DFT results

Calculations on TlBa2SbS5 (space group Cmc21) with r²SCAN+rVV10 yield an energy above hull of 17 meV/atom, a cohesive energy of 4.09 eV/atom, a density of 5.21 g/cm³ and a formation energy with spin-orbit coupling of -1.308 eV/atom.
With r²SCAN, we obtain for Hf4InGe7 (space group I-4m2) a unscreened plasma energy of free electrons of 2.92 eV, a least unscreened plasma energy over polarisations of 1.89 eV, a lowest plasmon of 17.81 eV, a sunlight absorbed by an opaque piece of 41 %, a daylight through a 10 nm film of 15 % and a width of hyperbolic range of 0.00 eV.
Calculations on CaMgPtGa (space group C2/m) with r²SCAN yield a volume of 21 Å³ per atom.
Calculations on Pd16S7 (space group I-43m) with r²SCAN yield a states at the Fermi level per eV per atom of its element (Pd 4d) of 0.60 and a states at the Fermi level per eV per atom of its element (S 3p) of 0.62.
With r²SCAN, we obtain for Li4PmHo3Se8 (space group R-3m) an energy above hull of 3 meV/atom and a density of 5.79 g/cm³.
Calculations on PS3F (space group Pc) with r²SCAN+rVV10 yield a distance to the next valence band of 0.00 eV.
Calculations on YF3 (space group P63/mmc) with r²SCAN (remark: elastically unstable) yield a density of 5.25 g/cm³. Experimentally, YF3 (orthorhombic YF3 type, Pnma) has a density of 5.069 g/cm³ (X-ray density, X-ray diffraction).
Calculations on Sr2Au4GaSn3 (space group P-4m2) with r²SCAN yield a quadrupole coupling size (Ga) of 14.6 MHz and a highest NQR line (Ga) of 7.29 MHz.
With HSE, we obtain for C10H18O4Pb (space group P-1) a calculated band gap of 5.6 eV.
Calculations on LaNi2GaSb (space group P4/nmm) with r²SCAN yield an energy of formation of -0.7 eV per atom.
Calculations on Ba3LaAl2O8 (space group P2/c) with r²SCAN yield an energy of formation of -3.1 eV per atom.
Calculations on Mn2Cm2O7 (space group Fd-3m) with r²SCAN+U yield a volume of 12 Å³ per atom.